DFT (PBE) run on Bi3 Sb1 Te6, nanosheet finished: electron affinity = 4.47 eV
DFT (PBEsol) run on Hf2SSe3, sheet, +6% biaxial strain in its plane finished: electron affinity = 4.95 eV
DFT (PBE) run on Br4 Cd1 Pb1, nanosheet finished: electron affinity = 3.89 eV
DFT-LDA run on Bi1 S3 Sb1, nanosheet, +0.8% biaxial strain in its plane (remark: doubtful) finished: electron affinity = 5.61 eV
optB88-vdW run on Mo2SeTe3, sheet, +0.5% uniaxial strain in its plane, at right angles to a shortest lattice vector (remark: doubtful) finished: electron affinity = 3.83 eV
DFT (PBEsol) run on Cr1 Ge2 Mo1 Te6, nanosheet, +2% biaxial strain in its plane finished: electron affinity = 4.80 eV
MS2 run on Mo1 Se2, nanosheet, +0.75% biaxial strain in its plane finished: electron affinity = 4.07 eV
LAK run on GaS, sheet finished: electron affinity = 3.48 eV
r2SCAN meta-GGA run on S1 Se1 Sn1, nanosheet (remark: doubtful) finished: electron affinity = 5.36 eV
HSE06@PBE run on Mo1 S2, nanosheet, -1.2% biaxial strain in its plane finished: electron affinity = 3.67 eV
DFT-LDA run on Br1 Ge2 P1, nanosheet, +2% biaxial strain in its plane finished: electron affinity = 4.80 eV
DFT (PBE) run on Mo1 Te2, nanosheet finished: electron affinity = 3.88 eV